When tetragonal Ga1 Mo2 W1 in P42/mmc, tetragonal is calculated with PBEsol, the elastic constant C33 is 504.0 GPa, the elastic constant C44 is 110.0 GPa, the highest Gamma-point phonon wavenumber of the calculated cell is 295.4 1/cm, the Poisson's ratio (Hill) is 0.279, the polycrystalline longitudinal elastic wave velocity v_l is 5.932 km/s and the polycrystalline transverse sound velocity is 3.283 km/s.